Si2CN4 [Aea2], Zr-for-C substitution
functional: hybrid DFT (HSE06)
(2+/1+) level relative to the valence band maximum: 0.54 eV
(2+/1+) level's depth below the conduction band minimum: 5.26 eV
(1+/0) level relative to the valence band maximum: 1.80 eV
(1+/0) level's depth below the conduction band minimum: 3.99 eV

massicot (PbO), O-site vacancy
functional: DD-RSH-CAM
remark: further charges may be stable
(2+/0) level relative to the valence band maximum: 2.32 eV
(2+/0) level's depth below the conduction band minimum: 1.06 eV

NdBa2SbO6 [R-3], O-site vacancy
functional: DD-RSH-CAM
remark: further charges may be stable; 4f levels left out
(2+/0) level relative to the valence band maximum: 3.91 eV
(2+/0) level's depth below the conduction band minimum: 3.23 eV

ordered Mg0.5Hg0.5Se [P-4m2], Al-for-Mg substitution
functional: r2SCAN+rVV10 with HSE06 band edges
(1+/0) level relative to the valence band maximum: 1.50 eV
(1+/0) level's depth below the conduction band minimum: 0.01 eV

Ag2GeS3 [Cmc2_1], Ge self-interstitial
functional: r2SCAN with HSE06 band edges
remark: further charges may be stable
(2+/0) level relative to the valence band maximum: 0.97 eV
(2+/0) level's depth below the conduction band minimum: 0.66 eV

Ga2InTe3 [C2/m], Br-for-Te substitution, site 4i at 0.47 0 0.68
functional: hybrid DFT (HSE06)
(1+/1−) level relative to the valence band maximum: 1.06 eV
(1+/1−) level's depth below the conduction band minimum: 0.56 eV

Cu2BaGeS4 [P3_121], Sb-for-Ge substitution
functional: r2SCAN with HSE06 band edges
(1+/0) level relative to the valence band maximum: 1.18 eV
(1+/0) level's depth below the conduction band minimum: 1.21 eV
(0/1−) level relative to the valence band maximum: 1.52 eV
(0/1−) level's depth below the conduction band minimum: 0.87 eV

ferroelectric orthorhombic HfO2, F-for-O substitution next to an O-site vacancy
functional: hybrid DFT (HSE06)
(0/1−) level relative to the valence band maximum: 5.29 eV
(0/1−) level's depth below the conduction band minimum: 0.80 eV
(1−/3−) level relative to the valence band maximum: 5.32 eV
(1−/3−) level's depth below the conduction band minimum: 0.76 eV

4H-SiC [P63mc], O on C's site next to interstitial O
functional: hybrid DFT (HSE06)
(2+/0) level relative to the valence band maximum: 0.42 eV
(2+/0) level's depth below the conduction band minimum: 2.72 eV

B-Ta2O5, H-for-O substitution, site 8f at 0.11 0.45 0.97
functional: hybrid DFT (HSE06)
remark: further charges may be stable
(1+/0) level relative to the valence band maximum: 4.33 eV
(1+/0) level's depth below the conduction band minimum: 0.37 eV

AuAsS [Pca2_1], Br-for-S substitution
functional: r2SCAN+rVV10 with HSE06 band edges
(1+/0) level relative to the valence band maximum: 0.56 eV
(1+/0) level's depth below the conduction band minimum: 0.28 eV
(0/1−) level relative to the valence band maximum: 0.63 eV
(0/1−) level's depth below the conduction band minimum: 0.21 eV

WZnO3F2 [Cmcm], W-on-Zn antisite defect
functional: DD-RSH-CAM
remark: further charges may be stable
(1+/0) level relative to the valence band maximum: 5.66 eV
(1+/0) level's depth below the conduction band minimum: 1.14 eV

wurtzite GaN, Al-for-Ga substitution next to a Ga self-interstitial
functional: hybrid DFT (HSE06)
remark: Al_Ga–Ga_i(+3) has rearranged away from the named sites; the host may rearrange around Al_Ga–Ga_i(+1)
(3+/1+) level relative to the valence band maximum: 2.24 eV
(3+/1+) level's depth below the conduction band minimum: 0.96 eV

CdMoTeO6 [P-421m], Te on Cd's site
functional: hybrid DFT (HSE06)
(4+/2+) level relative to the valence band maximum: 1.55 eV
(4+/2+) level's depth below the conduction band minimum: 2.77 eV

SnCdCu2Te4 [I-42m], Mg-for-Cu substitution
functional: r2SCAN+rVV10 with HSE06 band edges
(1+/0) level relative to the valence band maximum: 0.69 eV
(1+/0) level's depth below the conduction band minimum: 0.02 eV

AgLa3SiS7 [P6_3], S-on-Si antisite defect
functional: r2SCAN with HSE06 band edges
(1−/2−) level relative to the valence band maximum: 1.81 eV
(1−/2−) level's depth below the conduction band minimum: 0.99 eV

ScIn(BO3)2 [R-3], Mg on Sc's site
functional: DD-RSH-CAM
remark: further charges may be stable
(0/1−) level relative to the valence band maximum: 1.98 eV
(0/1−) level's depth below the conduction band minimum: 5.67 eV

Ba3NF3 [P2_1/m], Eu-for-Ba substitution, site 2e at 0.08 0.25 0.37
functional: r2SCAN with HSE06 band edges
(2+/1+) level relative to the valence band maximum: 0.31 eV
(2+/1+) level's depth below the conduction band minimum: 1.96 eV
(1+/0) level relative to the valence band maximum: 1.34 eV
(1+/0) level's depth below the conduction band minimum: 0.94 eV

ferroelectric orthorhombic ZrO2, B-for-O substitution, site 4a at 0.23 0.96 0.75
functional: DD-RSH-CAM
(3+/1+) level relative to the valence band maximum: 4.65 eV
(3+/1+) level's depth below the conduction band minimum: 1.79 eV

Sr3P14 [P2_1/c], Sr-site vacancy, site 4e at 0.2 0.16 0.39
functional: r2SCAN with HSE06 band edges
remark: further charges may be stable
(2+/0) level relative to the valence band maximum: 0.51 eV
(2+/0) level's depth below the conduction band minimum: 2.04 eV
(0/2−) level relative to the valence band maximum: 1.04 eV
(0/2−) level's depth below the conduction band minimum: 1.50 eV

NbAg3Se2S2 [Cmm2], Pm-for-Ag substitution, site 4c at 0.25 0.25 0.5
functional: hybrid DFT (HSE06)
remark: 4f levels left out
(2+/1+) level relative to the valence band maximum: 0.45 eV
(2+/1+) level's depth below the conduction band minimum: 1.83 eV
(1+/0) level relative to the valence band maximum: 1.19 eV
(1+/0) level's depth below the conduction band minimum: 1.09 eV

K8At5Br3 [R-3m], O on Br's site
functional: r2SCAN+rVV10 with HSE06 band edges
(1+/0) level relative to the valence band maximum: 0.81 eV
(1+/0) level's depth below the conduction band minimum: 3.21 eV
(0/1−) level relative to the valence band maximum: 1.72 eV
(0/1−) level's depth below the conduction band minimum: 2.29 eV

Cr4BiRbO14 [P2_1/c], Bi-site vacancy
functional: r2SCAN with HSE06 band edges
(3+/1+) level relative to the valence band maximum: 0.71 eV
(3+/1+) level's depth below the conduction band minimum: 2.71 eV
(1+/1−) level relative to the valence band maximum: 1.49 eV
(1+/1−) level's depth below the conduction band minimum: 1.94 eV
(1−/3−) level relative to the valence band maximum: 1.59 eV
(1−/3−) level's depth below the conduction band minimum: 1.83 eV

Li2PtI6O18 [P3], O-site vacancy, site 3d at 0.22 0.12 0.22
functional: hybrid DFT (HSE06)
(2+/0) level relative to the valence band maximum: 1.42 eV
(2+/0) level's depth below the conduction band minimum: 2.12 eV

chalcopyrite ZnSnP2 [I-42d], P vacancy
functional: hybrid DFT (HSE06)
(1+/0) level relative to the valence band maximum: 0.59 eV
(1+/0) level's depth below the conduction band minimum: 1.09 eV
(0/1−) level relative to the valence band maximum: 0.97 eV
(0/1−) level's depth below the conduction band minimum: 0.70 eV

hafnon (HfSiO4), Al-for-Si substitution next to a B-for-Si substitution
functional: hybrid DFT (HSE06)
remark: Al_Si–B_Si can rearrange into a lower defect
(0/1−) level relative to the valence band maximum: 1.34 eV
(0/1−) level's depth below the conduction band minimum: 5.90 eV
(1−/2−) level relative to the valence band maximum: 1.44 eV
(1−/2−) level's depth below the conduction band minimum: 5.80 eV

cubic SnBaO3 [Pm-3m], Sn-on-Ba antisite defect
functional: DD-RSH-CAM
remark: further charges may be stable
(2+/0) level relative to the valence band maximum: 2.30 eV
(2+/0) level's depth below the conduction band minimum: 1.41 eV

rock-salt LaP, Zr-for-La substitution
functional: hybrid DFT (HSE06)
(1+/0) level relative to the valence band maximum: 0.13 eV
(1+/0) level's depth below the conduction band minimum: 0.00 eV

sinoite (Si2N2O), C-for-N substitution next to an O-site vacancy
functional: DFT (r2SCAN)
remark: at or just beyond a band edge in HSE06
(2−/3−) level relative to the valence band maximum: 6.06 eV

GeSb2Te4 [R3m], Sn on Sb's site, site 3a at 0 0 0.57
functional: hybrid DFT (HSE06)
(0/1−) level relative to the valence band maximum: 0.00 eV
(0/1−) level's depth below the conduction band minimum: 0.40 eV

CaF2 [Pnma], Cl on F's site, site 4c at 0.48 0.25 0.84
functional: hybrid DFT (HSE06)
remark: further charges may be stable
(4+/2+) level relative to the valence band maximum: 0.06 eV
(4+/2+) level's depth below the conduction band minimum: 9.96 eV
(2+/0) level relative to the valence band maximum: 1.63 eV
(2+/0) level's depth below the conduction band minimum: 8.39 eV

ordered ZnSnAs1.5P0.5 [C2], As-site vacancy, site 2a at 0 0.77 0
functional: hybrid DFT (HSE06)
remark: further charges may be stable
(1+/0) level relative to the valence band maximum: 0.51 eV
(1+/0) level's depth below the conduction band minimum: 0.46 eV
(0/1−) level relative to the valence band maximum: 0.74 eV
(0/1−) level's depth below the conduction band minimum: 0.23 eV